{"compound": "orthorhombic Cs₂KMoBr₃F₃", "space_group": "Fmm2", "method": "DFT-PBEsol", "net spin moment [μ_B/atom]": 0.30}
{"compound": "tetragonal CoPt₂Ni intermetallic", "space_group": "P4/mmm", "method": "DFT-PBEsol", "net spin moment [μ_B/atom]": 0.88}
{"compound": "cubic CrMn₂Ga intermetallic", "space_group": "Fm3̄m", "method": "DFT-r2SCAN", "remark": "doubtful: the run may have ended in a false, metastable or unconverged electronic or spin state", "net spin moment [μ_B/atom]": 2.87}
{"compound": "hexagonal NiSn intermetallic", "space_group": "P6₃/mmc", "system": "with the lattice vectors of PtSn", "method": "DFT-r2SCAN", "net spin moment [μ_B/atom]": 0.00}
{"compound": "rhombohedral RuAg₄ intermetallic", "space_group": "R3̄m", "method": "DFT-r2SCAN", "net spin moment [μ_B/atom]": 0.28}
{"compound": "rhombohedral CoNi₂Al intermetallic", "space_group": "R3̄m", "method": "rev-vdW-DF2", "net spin moment [μ_B/atom]": 0.54}
{"compound": "RhNiCu2", "space_group": "Pmm2", "method": "BLYP", "net spin moment [μ_B/atom]": 0.31}
{"compound": "orthorhombic Nb₂VAu intermetallic", "space_group": "Ama2", "method": "DFT-PBEsol", "net spin moment [μ_B/atom]": 0.26}